First-principles data

MACE-MPA-0 (machine-learned potential) run on CaPtNiGe2 in F222 finished: average volume per atom = 17.9 Å3/atom
r²SCAN run on ordered Sn0.2Ge0.8 in Cm, Al on the Sn site (site 1 of 2), 1/6 substitution finished: unit cell dimension a = 13.66 angstrom, unit-cell parameter b = 4.105 angstrom, cell length c = 10.13 angstrom, average distance from the dopant site to its 4 nearest neighbors = 2.482 angstrom, lattice volume change on a per-atom basis = -1.436 %